{"compound": "orthorhombic Sr3Sn2O7(100) on a defect chalcopyrite ZnAl2Se4(100) substrate", "method": "r²SCAN+rVV10", "work of separation [J m⁻²]": 0.27, "shortest nearest-neighbour distance across the interface [Å]": 3.11, "interfacial dipole energy [eV]": -0.39}
{"compound": "Fm-3m PrH2(110) on P-62m CaP(10-10)", "method": "r²SCAN+rVV10", "shortest nearest-neighbour distance across the interface [Å]": 2.44, "interfacial dipole energy [eV]": -0.50}
{"compound": "hexagonal LaCu2(10-10) on an orthorhombic MoP2(111) substrate", "method": "r²SCAN+rVV10", "work of separation [J m⁻²]": 2.92, "shortest nearest-neighbour distance across the interface [Å]": 2.23, "CPD [eV]": -0.86}
{"compound": "AuZn on InGaP2(001)", "method": "r2SCAN meta-GGA", "interfacial energy γ [J m⁻²]": 0.65}
{"compound": "PtGe2 on AlN(0001)", "method": "r2SCAN meta-GGA", "interfacial energy γ [J m⁻²]": 1.64}
{"compound": "TiPdGe on top of InAlAs2(110)", "method": "r²SCAN with HSE06 band edges", "remark": "this method failed its lab check", "electron barrier height [eV]": 0.43, "hole barrier height [eV]": 0.93}
{"compound": "MoNi3 on top of Ge(111)", "method": "r2SCAN meta-GGA", "interfacial energy γ [J m⁻²]": 0.37}
{"compound": "Cmc21 BaMgF4(010) on I4mm BaSrTi2O6(100) [perovskite (110)]", "method": "r²SCAN+rVV10", "work of separation [J m⁻²]": 0.76, "shortest nearest-neighbour distance across the interface [Å]": 2.58, "interfacial dipole energy [eV]": -0.10}
{"compound": "Ru2Si on top of Si(110), with Y segregation", "method": "r²SCAN with HSE06 band edges", "remark": "this method failed its lab check", "electron barrier height [eV]": 0.33, "hole barrier height [eV]": 0.79}
{"compound": "TaN(10-10) [P-6m2] on a cubic ThN(100) substrate", "method": "r²SCAN+rVV10", "work of separation [J m⁻²]": 2.48, "shortest nearest-neighbour distance across the interface [Å]": 2.47, "CPD [eV]": 3.18}
{"compound": "I4/mmm TiH2(101) on Pnma Ba3GeO(010)", "method": "r²SCAN+rVV10", "remark": "this method failed a lab check: work of separation", "work of separation [J m⁻²]": 0.85}
{"compound": "HfS2/ZrS3 vdW heterojunction", "method": "HSE06 with r²SCAN's spin-orbit shift", "computed band gap of ZrS3 [eV]": 2.013, "computed band gap of HfS2 [eV]": 2.007}
{"compound": "pyrite-type PdSb2(110) on an orthorhombic MgB7(011) substrate", "method": "r²SCAN+rVV10", "shortest nearest-neighbour distance across the interface [Å]": 2.16, "interfacial dipole energy [eV]": -0.68}
{"compound": "Fm-3m Pd(111) on P-3m1 SiTe2(0001)", "method": "r²SCAN+rVV10", "work of separation [J m⁻²]": 2.23, "shortest nearest-neighbour distance across the interface [Å]": 2.47, "CPD [eV]": 0.26}
{"compound": "Fd-3m LaRh2(111) on P63/mmc GaSe(0001)", "method": "r²SCAN+rVV10 with HSE06 band edges", "remark": "this method failed a lab check: a barrier's change between two metals on one substrate", "electron barrier height [eV]": 0.48, "hole barrier height [eV]": 1.32}
{"compound": "Fd-3m MgCu2(110) on I4/mmm NbGa3(101)", "method": "r²SCAN+rVV10", "work of separation [J m⁻²]": 3.13, "shortest nearest-neighbour distance across the interface [Å]": 2.34, "CPD [eV]": -0.44}